Simulation summary

* ordered Hf0.5Zr0.5O2 in Pc, vacancy–La defect pair (V_O–La_Zr), O site, 1 Hf + 2 Zr neighbours at a mean 2.11 Å, net moment 1 μB at charge 0 and 0 μB at charge -1: HISS configuration coordinate displacement ΔQ for the 0/-1 transition 2.20 amu^½ Å, maximum atomic displacement between charge states 0 and -1 0.13 Å